Calculated properties

formula; space group; system; theory; largest lasting moment of a d shell in the paramagnet [μB]; largest instantaneous moment of a d shell [μB]
RuAl2; I4/mmm, No. 139; Sb_Al, 1 in 32; PBEsol+DMFT; 0.157; 1.403
CoCrP2; P21/m; -; PBEsol+DMFT; 0.325; 1.902
Ca2MgAg4Al3; P-4m2, No. 115; Ti_Ca, 12.5% Ti; PBEsol+DMFT; 0.418; 1.737
ScCoRhSn; Pmmm, No. 47; -; PBEsol+DMFT; 0.475; 1.446